{"compound": "ilmenite-type ZnGeO3", "space_group": "R-3", "system": "Au(Ge) defect, substitution level 1/8", "method": "vdW-DF-cx", "remark": "doubtful: it includes the strain energy of another functional's geometry", "substitutional energy [eV]": 6.23}